{"compound": "Pd diffusion hop along the S_O–Si⁴⁺–S_O path in a-SiO2 (model A, around site 30, ∠Si–O–Si = 127° and 132°)", "method": "HSE06 hybrid DFT", "energy change in the hop [eV]": -0.0283, "migration barrier [eV]": 0.334}
{"compound": "Be migration along the Si⁰–Si²⁺–O path at the Si(001)/SiO2 interface under +2.0% strain (model A, entry 12, Si–Si distance 2.33 Å, Si–O–Si angle 138°)", "method": "HSE06 (VASP, on relaxed structures)", "energy change in the hop [eV]": -1.71, "migration barrier [eV]": 0.404}
{"compound": "As hopping along Se(for Si³⁺)-O-Si⁴⁺ at a Si(110)/SiO2 interface, model A (across 6: Si-O-Si 131°)", "method": "r²SCAN (VASP, relaxed)", "energy change in the hop [eV]": -0.723, "migration barrier [eV]": 0}
{"compound": "Si hopping along B(for Si⁰)-Si³⁺-O at a Si(001)/SiO2 interface, model A (entry 25: Si-Si 2.34 Å, Si-O-Si 140°)", "method": "HSE06 (CP2K, on a learned potential's structure)", "energy change in the hop [eV]": -0.815, "migration barrier [eV]": 0.89}
{"compound": "Si atom jump along Si(0)–Si(2+)–O (entry 46, d(Si–Si) = 2.34 Å, θ(Si–O–Si) = 150°) in Si(001)/SiO2 interface model B at a strain of +1.4%", "method": "r²SCAN (VASP, on a learned potential's structure)", "energy change in the hop [eV]": -0.847, "migration barrier [eV]": 0.297}
{"compound": "C hopping along Si⁰-Ge(for Si³⁺)-NH(for O) at a Si(001)/SiO2 interface, model A (entry 1: Si-Si 2.39 Å, Si-O-Si 118°)", "method": "PET-MAD (a learned potential)", "energy change in the hop [eV]": 0.833, "migration barrier [eV]": 1.71}
{"compound": "Pt hopping along Si⁴⁺-O-Si⁴⁺ in amorphous SiO2, model A (across 12: Si-O-Si 129°)", "method": "HSE06 hybrid DFT", "energy change in the hop [eV]": 0.262, "migration barrier [eV]": 0.87}
{"compound": "H hopping along Si³⁺-Si³⁺-CH2(for O) at a Si(110)/SiO2 interface, model H (entry 10: Si-Si 2.32 Å, Si-O-Si 122°)", "method": "PET-MAD (a learned potential)", "energy change in the hop [eV]": 0.106, "migration barrier [eV]": 1.56}
{"compound": "Si hopping along Si¹⁺-O-Ge(for Si⁴⁺) at a Si(110)/SiO2 interface, model A (across 8: Si-O-Si 135°) at -0.1% strain", "method": "PET-MAD (a learned potential)", "energy change in the hop [eV]": -0.382, "migration barrier [eV]": 0}
{"compound": "Se hop in SiO2 (amorphous, model B, path Si(4+)-N-Si(4+), O replaced by N in the bridge, across #1, Si-O-Si 114 deg)", "method": "PET-MAD (a learned potential)", "energy change in the hop [eV]": 0.0315, "migration barrier [eV]": 0.849}
{"compound": "O-to-O hopping of Ge around Si⁴⁺ in model A of the Si(001)–SiO2 interface (site 1, Si–O–Si = 118° and 132°)", "method": "PET-MAD (a learned potential)", "energy change in the hop [eV]": -0.654, "migration barrier [eV]": 0}
{"compound": "S hopping along Ge(for Si¹⁺)-O-Si⁴⁺ at a Si(110)/SiO2 interface, model C (across 10: Si-O-Si 135°)", "method": "PET-MAD (a learned potential)", "energy change in the hop [eV]": 0.540, "migration barrier [eV]": 1.11}
{"compound": "B diffusion via the O–Si⁴⁺–O path around site 19 (∠Si–O–Si = 139° and 147°) in Si(110)/SiO2 interface model A at a strain of -1.2%", "method": "PET-MAD (a learned potential)", "energy change in the hop [eV]": -0.129, "migration barrier [eV]": 0.397}
{"compound": "Si⁰–Si²⁺–O diffusion pathway for oxygen at the interface between (001) silicon and SiO2 (model B, entry 70: Si–Si = 2.42 Å, Si–O–Si = 168°)", "method": "PET-MAD (a learned potential)", "energy change in the hop [eV]": 5.31, "migration barrier [eV]": 5.65}
{"compound": "O-to-O hopping of P around Si⁴⁺ in model A of the Si(001)–SiO2 interface (site 21, Si–O–Si = 144° and 139°)", "method": "HSE06 (VASP, on relaxed structures)", "energy change in the hop [eV]": 0.845, "migration barrier [eV]": 0.845}
{"compound": "N diffusion via the O–Si⁴⁺–O path around site 19 (∠Si–O–Si = 139° and 147°) in Si(110)/SiO2 interface model A at a strain of -1.2%", "method": "PET-MAD (a learned potential)", "energy change in the hop [eV]": -0.139, "migration barrier [eV]": 1.90}
{"compound": "Ca diffusion step along Si⁰–Si²⁺–O for entry 12 of Si(001)–SiO2 interface model A (Si–Si separation of 2.33 Å, Si–O–Si angle of 138 degrees)", "method": "PET-MAD (a learned potential)", "energy change in the hop [eV]": 0.582, "migration barrier [eV]": 0.582}
{"compound": "O hopping along O-Sn(for Si⁴⁺)-NH(for O) in amorphous SiO2, model E (around 31: Si-O-Si 120° and 120°)", "method": "PET-MAD (a learned potential)", "energy change in the hop [eV]": -1.60, "migration barrier [eV]": 1.34}
{"compound": "Be hopping along O-Ge(for Si⁴⁺)-O in amorphous SiO2, model A (around 1: Si-O-Si 119° and 138°)", "method": "PET-MAD (a learned potential)", "energy change in the hop [eV]": 2.37, "migration barrier [eV]": 2.61}
{"compound": "O hopping along Ge(for Si⁰)-Si²⁺-CH2(for O) at a Si(110)/SiO2 interface, model H (entry 20: Si-Si 2.40 Å, Si-O-Si 129°) at +3.0% strain", "method": "PET-MAD (a learned potential)", "energy change in the hop [eV]": 1.73, "migration barrier [eV]": 3.06}
{"compound": "Na diffusion step along Si⁰–Si²⁺–O for entry 10 of Si(001)–SiO2 interface model A (Si–Si separation of 2.37 Å, Si–O–Si angle of 138 degrees)", "method": "PET-MAD (a learned potential)", "energy change in the hop [eV]": -1.99, "migration barrier [eV]": 0.333}
{"compound": "Bi migration along Si²⁺-O-Si³⁺ at a rough Si(001)/SiO2 interface under +6.0% strain (across site 30, Si-O-Si angle 171°)", "method": "PET-MAD (a learned potential)", "energy change in the hop [eV]": 0.102, "migration barrier [eV]": 1.16}
{"compound": "Li hopping along O-Si⁴⁺-N(for O) in amorphous SiO2, model E (around 20: Si-O-Si 120° and 127°)", "method": "r²SCAN (CP2K, on a learned potential's structure)", "energy change in the hop [eV]": -0.582, "migration barrier [eV]": 0.29}
{"compound": "Pt hopping along O-Si⁴⁺-CH2(for O) at a Si(110)/SiO2 interface, model G (around 37: Si-O-Si 158° and 150°) at -0.1% strain", "method": "r²SCAN (CP2K, relaxed, arrangements: 3, test path: True)", "energy change in the hop [eV]": -0.612, "migration barrier [eV]": 0.519}